DFT results

formula & system & theory & remark & result \\
\hline
Ge vacancy near the Al₂O₃/Ge(001) interface & site coordinated to 4 Ge in the Ge layer, 7.6 Å below its upper (001) interface with Al₂O₃ (interface 1) & DFT-HSE06 & one site in one model; one charge is only metastable; includes a wider rearrangement of the stack; a nearby site is lower; a lower state of another sort isn't counted; not converged with the cell's size; this method missed its lab check & transition level above valence band of Ge (-3/-4) 0.89 eV; transition level below conduction band of Ge (-3/-4) -0.23 eV; transition level above valence band of amorphous Al2O3 (-3/-4) 3.17 eV; transition level below conduction band of amorphous Al2O3 (-3/-4) 2.26 eV \\
Ge vacancy near the HfO₂/Ge(001) interface & site coordinated to 4 Ge in the Ge layer, 7.5 Å below its upper (001) interface with HfO₂ (interface 1) & TASK & one site in one model; a nearby site is lower; a lower state of another sort isn't counted; not converged with the cell's size; the same calculation in HSE06 missed its lab check & transition level above valence band of Ge (0/-1) 0.32 eV \\